Calculations on a surface S atom (bonded to Ge, and to Hf of the adsorbate; accepting an H bond from S; 0.1 Å below the adsorbate-free surface's top heavy atom) beside the adsorbed product of the step S-H* + HfCl4 → S-HfCl3* + HCl on germanium (100) surface (2×1) whose dimers each carry one hydrogen atom and one SH group, with all the groups on the same side of the row (coverage = 0.78/nm2) with r2SCAN on r2SCAN+rVV10 geometries (remark: the product may have lower forms) yield a ground-state Bader charge of S of -0.89 e and a Bader atomic charge q(S) in the core-hole final state, hole charge counted of -0.56 e.